compound & symmetry & method & density [g cm⁻³] & energy above the convex hull of competing phases [meV/atom] & cohesive energy per atom [eV per atom] \\
\hline
Ba2Cu2ZrS5 & #12 & r2SCAN & 4.86 & -43 & 4.91 \\